Task: estimate the DFT-PBEsol result for ZnCuHf$_{2}$O$_{6}$ (R3, No. 146).
Answer: average volume per atom 11.3 Å^3/atom

As measured, SbAgSe2 (Fm-3m) has a band gap of 0.58 eV (298 K).
Q: What does DFT-HSE06 give for SbAgSe$_{2}$ (R$\bar{3}$m, No. 166)?
A: The theoretical bandgap is 0.28 eV.

Task: estimate the DFT-r2SCAN result for ordered Mo$_{0.5}$W$_{0.5}$B$_{2}$ (R$\bar{3}$m, No. 166) (0% unlike-species pairs, R$\bar{3}$m ordering).
Answer: theoretical density 9.776 g/cc, average nearest-neighbor distance 1.936 Å, cell length a 3.013 Å and length of lattice vector c 41.87 Å

Q: What does GFN1-xTB (tight binding) give for In$_{3}$Al$_{2}$P$_{3}$As$_{2}$ (R3m, No. 160) ((0001)-plane biaxial strain: -2.4%)?
A: The average volume per atom is 23.8 Å^3/atom.

Q: What does SCAN give for PbMoO$_{4}$ (I4$_{1}$/a, No. 88) (external pressure of 16 GPa)?
A: The electron effective mass is 0.91 mₑ.

Task: estimate the r²SCAN+D3(BJ) result for ordered TaSe$_{0.25}$S$_{2.75}$ (Pm, No. 6) ((010)-plane biaxial strain: +2%).
Answer: cell length a 9.658 Å, b-axis lattice constant 3.377 Å, length of lattice vector c 10.02 Å, theoretical density 6.138 g/cc, average nearest-neighbor distance 2.470 Å and shortest bond length from Se to its first coordination sphere 2.456 Å

Q: What does DFT-HSE06 give for Tl$_{2}$SnSeTe (P2$_{1}$/m, No. 11) (remark: doubtful)?
A: The strong-absorption edge at α = 10 × 10⁴ cm⁻¹ is 1.391 eV.

Q: What does r²SCAN+D3(BJ) give for SAsF$_{3}$ (Pnma, No. 62)?
A: The electron effective mass is 2.05 mₑ.

Task: estimate the r²SCAN+SOC result for Sc$_{2}$AuAl (P4/mmm, No. 123) (lattice fixed to that of Sc$_{2}$AuIn).
Answer: average DOS within approximately ±0.2 eV of the Fermi level 0.570 states/eV per atom and average electron speed at the Fermi level 4.325 10⁵ m/s

Q: What does r²SCAN-L give for ZnAl$_{2}$Se$_{4}$ (R$\bar{3}$m, No. 166) (biaxially strained by +3% in the (0001) plane, cell otherwise fixed)?
A: The electron effective mass is 0.19 mₑ.

Q: What does rSCAN give for Ba3Pb5O8 (I4mm)?
A: The theoretical bandgap is 1.87 eV.

Q: What does optB86b-vdW give for Ti$_{5}$Ga (Cmmm, No. 65)?
A: The average DOS within approximately ±0.2 eV of the Fermi level is 1.254 states/eV per atom.

Task: estimate the DFT-r2SCAN result for Ca$_{4}$AgAuO$_{6}$ (Cmcm, No. 63) (external pressure of 20 GPa).
Answer: average volume per atom 11.9 Å^3/atom

Task: estimate the MACE-MPA-0 (machine-learned potential) result for CuAlTe$_{2}$ (R3m, No. 160).
Answer: ΔH$_{f}$ -0.31 eV per atom

Task: estimate the Hartree-Fock result for Na$_{3}$Ag$_{3}$Sb$_{2}$ (R$\bar{3}$m, No. 166).
Answer: median ħω of optical transitions 7.665 eV

Q: What does DFT-PBEsol give for Zn$_{2}$PtO$_{4}$ (Cmmm, No. 65)?
A: The theoretical density is 8.098 g/cc, the average nearest-neighbor distance is 2.055 Å, the cell length a is 6.009 Å, the b-axis lattice constant is 8.672 Å, the length of lattice vector c is 3.068 Å and the average nearest-neighbor distance at the 6-coordinate Zn site is 2.161 Å.

Q: What does WC give for VMoF$_{6}$ (R$\bar{3}$, No. 148)?
A: The theoretical bandgap is 0.00 eV.

Q: What does DFT-HSE06 give for Al$_{6}$PAs$_{5}$ (R3, No. 146)?
A: The average volume per atom is 22.4 Å^3/atom.

Task: estimate the DFT-HSE06 result for SnGa4S7 (Pc) (remark: doubtful: it includes the strain energy of another functional's geometry).
Answer: ΔH$_{f}$ -0.73 eV per atom

Q: What does AM05+U+SOC give for BaCu$_{2}$Ga$_{2}$ (P4/nmm, No. 129)?
A: The average DOS within approximately ±0.2 eV of the Fermi level is 0.631 states/eV per atom.

Q: What does DFT-HSE06 give for Ti6Ga2S (Fm-3m)?
A: The bulk elastic modulus is 127 GPa.

Q: What does N12 give for PbGeSeO$_{6}$ (P312, No. 149) (uniaxial [0001] strain of +0.75%)?
A: The strain energy E$_{s}$ is 0.175 meV per atom and the uniaxial tensile stress (negative in compression) is 0.986 GPa.

Task: estimate the DFT-r2SCAN result for TaNb5P6 (Amm2) (-3% biaxial strain in the (100) plane).
Answer: average volume per atom 15.3 Å^3/atom

Task: estimate the WC result for MgBeCd$_{2}$Te$_{4}$ (P3m1, No. 156) (lattice fixed to that of MgBeZn$_{2}$Te$_{4}$).
Answer: theoretical min. direct gap 1.457 eV

Task: estimate the DFT-HSE06 result for Sr$_{3}$PbH$_{2}$ (Cmcm, No. 63).
Answer: average volume per atom 27.6 Å^3/atom

Task: estimate the B3LYP result for B$_{3}$AlAs$_{4}$ (Amm2, No. 38).
Answer: theoretical min. direct gap 2.064 eV

Task: estimate the SOGGA result for Ta$_{5}$Sn (Cmmm, No. 65).
Answer: ΔH$_{f}$ -0.06 eV per atom

Q: What does DFT-r2SCAN give for V$_{3}$NbAl$_{2}$N$_{2}$ (P3m1, No. 156) ((11$\bar{2}$0)-plane biaxial strain: +1.5%)?
A: The cell length a is 2.910 Å, the length of lattice vector c is 13.68 Å, the theoretical density is 5.489 g/cc, the average nearest-neighbor distance is 2.217 Å, the shortest bond length from V to its first coordination sphere is 2.002 Å and the maximum distance from V to its first-shell neighbors is 2.033 Å.

Task: estimate the DFT-r2SCAN result for MoW5Ir4Ni2 (Cm).
Answer: average volume per atom 14.4 Å^3/atom

Q: What does DFT-r2SCAN give for AlAsO$_{4}$ (C222$_{1}$, No. 20) ((001)-plane biaxial strain: -3%)?
A: The electron effective mass is 0.52 mₑ.

Task: estimate the DFT-r2SCAN result for Ba$_{4}$Hf$_{3}$O$_{10}$ (I4/mmm, No. 139).
Answer: ΔH$_{f}$ -3.65 eV per atom

Task: estimate the optPBE-vdW result for AgGa$_{3}$As$_{2}$Te$_{2}$ (P$\bar{4}$m2, No. 115).
Answer: average volume per atom 27.9 Å^3/atom